DFT results

4H-carborundum, germanium substitutional on carbon, 4H, hex. C site, net charge +1, 1 unpaired spin, excl. free-carrier scattering, orientation avg.; HSE06 (partly with r2SCAN force constants) + T-matrix and Boltzmann transport (remark: the same calculation in r2SCAN missed its lab check on dopants that give free carriers; the defect's scattering is probably a little low; leaves out scattering by the defect's spin or reorientation; rough, as it's largely extrapolated to long waves; rough, as its electronic state depends on the k-points; the force constants are rough); κph (T = 300 K, n_def = 1 × 10²¹ cm⁻³) 50.2 W/m·K
α-aluminum(III) oxide (space group R-3c, #167), carbon substitutional on aluminum, 1E20 defects/cm3 of charge +1, C relaxes away from the ideal site, no phonon scattering by carriers, direction-averaged; HSE06 (partly with r2SCAN force constants) + T-matrix and Boltzmann transport (remark: the same calculation in r2SCAN missed its lab check on dopants that give free carriers; the defect's scattering is probably a little low); LTC at room temperature with a 20 nm boundary MFP 10.2 W/m·K; LTC at room temperature with a 100 nm boundary MFP 16.1 W/m·K; LTC at room temperature with a 1000 nm boundary MFP 23.9 W/m·K